DFT results

crystal	symmetry	case	theory	remark	result
Sn4GeSe5	I4	hole transport	HSE06 with spin–orbit coupling	-	Seebeck coefficient at 900 K (doping 1e+18 per cm³) 15 μV/K; Seebeck coefficient at 900 K (doping 1e+19 per cm³) 154 μV/K; Seebeck coefficient at 900 K (doping 1e+20 per cm³) 229 μV/K; Seebeck coefficient at 900 K (doping 1e+21 per cm³) 100 μV/K
MgFeGe2O6	C2/c	for T = 600 K	r2SCAN+U	-	lattice thermal conductivity within one 100 nm grain (a) 3.5 W/(m K); lattice thermal conductivity within one 100 nm grain (b) 3.1 W/(m K); lattice thermal conductivity within one 100 nm grain (c) 4.7 W/(m K)
Zr4InSnC2	P-6m2	-	PBEsol with spin–orbit coupling	-	superconducting temperature at other mu star (0.10) 0.00 K; superconducting temperature at other mu star (0.16) 0.00 K
Y4N2SeS2	C2/m	n-type carriers	r2SCAN with spin–orbit coupling	-	Seebeck coefficient at 300 K (doping 1e+18 per cm³) -561 μV/K; Seebeck coefficient at 300 K (doping 1e+19 per cm³) -364 μV/K; Seebeck coefficient at 300 K (doping 1e+20 per cm³) -177 μV/K; Seebeck coefficient at 300 K (doping 1e+21 per cm³) -30 μV/K
thallium bismuth diselenide	R-3m	-	HSE06	-	electronic permittivity 16.0; refractive index 4.00; birefringence 0.129; reflectance below the gap 0.360; electronic polarisability 23.5 Å³ per formula unit
BaTi(PO4)2	C2/m	-	r2SCAN	-	volume 13.9 Å³ per atom
BaGaH5	P21	-	r2SCAN	-	energy of formation -0.34 eV per atom
Ca4Cu3Zn	Pmm2	-	r2SCAN	-	highest phonon energy 24 meV
Ba6Te3SeS2	C2/m	at 300 K	r2SCAN+rVV10	-	lattice thermal conductivity (a) 3.4 W/(m K); lattice thermal conductivity (b) 3.1 W/(m K); lattice thermal conductivity (c) 3.7 W/(m K)
Cu2CdSnTe4	I-42m	hole transport	HSE06 with spin–orbit coupling	-	Seebeck coefficient at 300 K (doping 1e+18 per cm³) 415 μV/K; Seebeck coefficient at 300 K (doping 1e+19 per cm³) 233 μV/K; Seebeck coefficient at 300 K (doping 1e+20 per cm³) 87 μV/K; Seebeck coefficient at 300 K (doping 1e+21 per cm³) 28 μV/K
anti-Ruddlesden–Popper Ba4As2O	I4/mmm	electrons	r2SCAN with spin–orbit coupling	The undoped crystal's own electrons and holes change the coefficient by 10 μV/K or more up to 10¹⁸ per cm³ at 900 K, and the second set's often at heavier doping and lower temperature too. Those values hang on the gap, and on giving electrons and holes the same relaxation time. r2SCAN usually makes a gap too narrow. HSE06 gives these bands a gap of 1.13 eV	highest power factor over relaxation time (with a coefficient of at least 100 microvolt per K, 900 K) 12 ×10¹⁰ W/(m K² s)
Na3IrO4	Cmmm	-	r2SCAN	-	isochoric specific heat at 298 K 0.487 J/(g K)
MoNiP8	P-31c	-	r2SCAN	may be too low, without LO-TO splitting	highest phonon frequency 453 cm-1
TlScTe2	R-3m	-	HSE06	-	electronic permittivity 10.1; refractive index 3.18; birefringence 0.145; reflectance below the gap 0.272; electronic polarisability 22.4 Å³ per formula unit
CaLaAsTe	R3m	-	r2SCAN+rVV10 and r2SCAN	-	mean longitudinal polar phonon 25 meV
Al2CS	I-42d	for T = 600 K	r2SCAN	-	frequency below which heat is carried (50%) 131 cm-1; frequency below which heat is carried (90%) 268 cm-1